First-principles data

disilicon dinitride oxide (#36), N-on-O antisite, overall spin moment 1 μB when the defect charge is 0, 0 μB when it is -1
functional: DD-r²SCAN
remark: from an extrapolated curve; such barriers missed their lab check, and real ones can be far lower
classical barrier for hole capture at charge state -1 (configuration-coordinate diagram): 0.85 eV

β-gallia (#12), Br atom occupying an O lattice site, O site with 3 Ga ligands, mean bond length 1.91 Å, net spin moment 1 μB when the charge is +2 and 0 μB when it is +1
functional: HISS
remark: one charge is never the lowest (negative U); the carrier changes its orbital on the way; such barriers missed their lab check, and real ones can be far lower
classical barrier for electron capture at charge state +2 (configuration-coordinate diagram): 1.64 eV
electron capture barrier from Marcus theory (initial charge state +2): 1.90 eV

c-boron nitride, N vacancy, overall spin moment 0 μB when the defect charge is +3, 1 μB when it is +2
functional: DFT (r2SCAN)
remark: one charge would lose its carrier to a band; such barriers missed their lab check, and real ones can be far lower
classical barrier for hole capture at charge state +2 (configuration-coordinate diagram): 0.31 eV
E<sub>b</sub> (Marcus), hole capture, q = +2: 0.30 eV

InGaZnO4 (P2/m), interstitial O next to interstitial O, with its cations ordered, net spin 1 μB at charge -1 and 0 μB at charge -2
functional: HISS
remark: one charge is never the lowest (negative U); the pair isn't bound at some charges; such barriers missed their lab check, and real ones can be far lower
classical barrier for electron capture at charge state -1 (configuration-coordinate diagram): 0.00 eV
electron capture barrier from Marcus theory (initial charge state -1): 0.00 eV
E<sub>b</sub> (Marcus), hole capture, q = -2: 0.22 eV

wurtzite aluminium nitride, S atom occupying a N lattice site neighboring an Al vacancy, net magnetization 2 μB (q = 0), 1 μB (q = -1), metastable geometry for q = -1
functional: DFT (r2SCAN)
remark: such barriers missed their lab check, and real ones can be far lower
classical barrier for hole capture at charge state -1 (configuration-coordinate diagram): 0.71 eV
E<sub>b</sub> (Marcus), hole capture, q = -1: 0.41 eV

diamond cubic Si (Fd-3m), C on Si's site next to interstitial F, net spin 0 μB at charge +1 and 1 μB at charge 0
functional: DFT (r2SCAN)
remark: one charge is never the lowest (negative U); from an extrapolated curve; such barriers missed their lab check, and real ones can be far lower
classical barrier for electron capture at charge state +1 (configuration-coordinate diagram): 0.00 eV
classical barrier for hole capture at charge state 0 (configuration-coordinate diagram): 0.24 eV

monoclinic hafnium dioxide (#14), C atom occupying an O lattice site neighboring a Si atom occupying a Hf lattice site, O site with 4 Hf ligands, mean bond length 2.20 Å, net spin moment 1 μB when the charge is -1 and 0 μB when it is -2
functional: DFT (r2SCAN)
remark: one charge is never the lowest (negative U); the host also self-traps holes; such barriers missed their lab check, and real ones can be far lower
classical barrier for hole capture at charge state -2 (configuration-coordinate diagram): 0.77 eV
E<sub>b</sub> (Marcus), hole capture, q = -2: 0.66 eV

zincblende indium monophosphide (#216), Cu atom occupying an In lattice site, overall spin moment 1 μB when the defect charge is -1, 0 μB when it is -2
functional: HISS
remark: from an extrapolated curve; such barriers missed their lab check, and real ones can be far lower
classical barrier for hole capture at charge state -2 (configuration-coordinate diagram): 0.78 eV

4H-carborundum (#186), Si-on-C antisite neighboring interstitial F, hexagonal C site, spin moment 0 μB in charge state +1 and 1 μB in charge state 0, metastable in charge state +1
functional: DD-r²SCAN
remark: one charge is never the lowest (negative U); the carrier changes its orbital on the way; one vibration describes it poorly; from an extrapolated curve; such barriers missed their lab check, and real ones can be far lower
classical barrier for electron capture at charge state +1 (configuration-coordinate diagram): 0.09 eV
electron capture barrier from Marcus theory (initial charge state +1): 0.02 eV
E<sub>b</sub> (Marcus), hole capture, q = 0: 0.00 eV

periclase (magnesium monoxide), Mg vacancy, overall spin moment 2 μB when the defect charge is 0, 1 μB when it is -1
functional: DD-r²SCAN
remark: from an extrapolated curve; such barriers missed their lab check, and real ones can be far lower
classical barrier for hole capture at charge state -1 (configuration-coordinate diagram): 0.05 eV

zincblende gallium monoarsenide, interstitial Rh, overall spin moment 1 μB when the defect charge is 0, 0 μB when it is -1
functional: DFT (r2SCAN)
remark: one vibration describes it poorly; such barriers missed their lab check, and real ones can be far lower
classical barrier for electron capture at charge state 0 (configuration-coordinate diagram): 0.03 eV
electron capture barrier from Marcus theory (initial charge state 0): 0.01 eV

cassiterite (tin(IV) oxide), Mg atom occupying a Sn lattice site, overall spin moment 1 μB when the defect charge is -1, 0 μB when it is -2
functional: HISS
remark: from an extrapolated curve; such barriers missed their lab check, and real ones can be far lower
classical barrier for hole capture at charge state -2 (configuration-coordinate diagram): 0.06 eV